Compound  Case  Method  Remark  Result
Se segregated at the Σ5 (210)[001] symmetric tilt grain boundary in fcc Cu  preferred segregation site, areal solute density 1/0.86 nm⁻²  r²SCAN  -  shortest Se-Cu distance from the solute 2.29 Å; Bader charge of the Se solute -0.58 e; Voronoi volume of the Se solute 13.0 Å³
aqueous Si(OH)F2-CH2SiH3 + HF2⁻ reaction (Si-C bond broken, SiC or SiCO cluster model)  associative pathway, 3 additional explicit waters, etchant concentration 1 mol/L  r2SCAN-D4/SMD//B3LYP-D4  this method missed its lab check; B3LYP-D4 and ωB97M-V disagree, so the saddle may be misplaced  Gibbs energy barrier at 25 °C (largest rise from the reactants or any minimum reached first) 93.7 kJ/mol; log10 of the Eyring rate per bond in s⁻¹ (25 °C, 1 mol/L of etchant) -3.6
a-InGaZnO4 with a surface OH coverage of 6.9 per nm²  reaction [C4H9S]* + Ru(tmm)(CO)3 → [C4H9S]Ru(tmm)(CO)2* + CO (Ru(tmm)(CO)3 = tricarbonyl(trimethylenemethane)ruthenium) at a full inhibitor layer of butanethiol (bound by BuSH + OH* → C4H9S* + H2O; 5.2 per nm²), less one molecule per cell,, 1.16 nm² of surface per supercell  r2SCAN+rVV10  an unconfirmed saddle; one patch of a glass that a learned potential made; the slab has a lower form  reacting Ru-S distance at the transition state 3.16 Å; reacting Ru-C distance at the transition state 3.15 Å
tantalum replacing one molybdenum atom 4.6 Å below the tetragonal MoSi2(110) surface terminated by molybdenum and silicon  -  rev-vdW-DF2  -  height of Ta above the clean surface's top atoms -4.54 Å; displacement of Ta from the lattice site 0.02 Å; distance from Ta to the nearest Si 2.64 Å; Bader charge of Ta 0.73 e; largest displacement of a host atom 0.05 Å
reaction Ru(tmm)(CO)3* → Ru(CH2C(CH)CH2)(CO)3* + H* on Ru(0001) precovered with 3.1 tmm per nm²  1.59 nm² cell, tmm: trimethylenemethane  rev-vdW-DF2  -  C-H distance in the transition state (breaking bond) 1.55 Å; magnitude of the transition state's imaginary frequency (rigid slab) 741 cm-1; net Bader charge on the adsorbate in the transition state -1.03 e; zero-point correction to the forward barrier -0.22 eV
amorphous Ga-Zn mixed oxide with a molar Ga-to-Zn ratio of 2:1  Ga atom (neighbours O at 1.81, 1.81, 1.92 and 1.93 Å; nearest metal Zn at 2.85 Å; 3.94 Å from the defect) at an O vacancy (charge +1; the missing O was bonded to 2 Ga and 1 Zn; nearest metals Zn at 1.6 Å, Ga at 1.7 Å, Ga at 2.7 Å, Ga at 3.2 Å and Ga at 3.5 Å)  r²SCAN  a learned potential made the glass; this form is never the stable one in HSE06  net s spin on the atom (in its PAW sphere) -0.001 electrons; net p spin on the atom (in its PAW sphere) -0.001 electrons; net d spin on the atom (in its PAW sphere) 0.001 electrons
polar orthorhombic (Pca21) ZrO2 with Mg on 3.12% of the cation sites and compensating vacancies on 1.56% of the O sites  (001) film at +2% biaxial strain, one quasi-random Zr31MgO63 cell, single domain, axis 1 the long one and 3 along the polarization as counted from fluorite  PBEsol  not checked against measurements  piezoelectric constant d33,f of a clamped film (along its normal) -6.15 pm/V
gas-phase dissociation ZnEtF⁻ → ZnEt⁻ + F  -  ωB97M-V//ωB97X-D3(BJ)  not checked against measurements; the ion is at best metastable; a dipole-bound anion wouldn't show in this basis  dissociation energy at 0 K 4.68 eV
Ir_4/graphene  most stable three-dimensional or standing geometry  r2SCAN+rVV10  -  shortest Ir-Ir distance within the cluster 2.29 Å; shortest distance to a surface C atom 2.20 Å; net Bader charge on the cluster 0.28 e; net Hirshfeld spin moment on the cluster 2.2 μB; adhesion energy against the free cluster frozen in this shape (positive if bound) 1.46 eV
RuCl* on Al-terminated RuAl(100) precovered by CH3* at 5.6 nm⁻²  slab area 1.07 × 10⁻¹⁴ cm² per cell  r2SCAN+rVV10//rev-vdW-DF2  the same calculation in rev-vdW-DF2 missed its lab check on clean surfaces  formation energy (against Ru(s), HCl(g) and H2(g)) -0.19 eV; change in adsorption energy from the clean surface (positive if weaker) 0.05 eV
anion fragmentation (Si3Cl8⁻ → Si(SiCl3)Cl2 + SiCl3⁻, gas phase)  parent molecule: octachlorotrisilane  ωB97M-V//ωB97X-D3(BJ)  not checked against measurements  dissociation energy at 0 K 1.80 eV
amorphous Si3N4 with 4.3 NH2 and 4.3 NH per nm²  reaction N-H* + MoO2Cl2 → N-MoO2Cl* + HCl at a full inhibitor layer of 1,2,4-triazole (bound by triazole + NH2* → C2H2N3* + NH3; 3.4 per nm²), less one molecule per cell,, 1.16 nm² cell, gas at 10 Pa  transition-state theory on optB88-vdW//r2SCAN+rVV10  not checked against measurements; its edge-sharing tetrahedra may be unusually reactive; one patch of a glass that a learned potential made; the slab has a lower form; with estimated vibrations  Arrhenius activation energy of the reaction from the adsorbed state (400 °C) 1.69 eV; log10 of the rate constant of the reaction from the adsorbed state in s⁻¹ (400 °C) 0.6; log10 of the reverse rate constant in s⁻¹ (400 °C) 11.7; log10 of the reaction probability per collision (400 °C) -6.7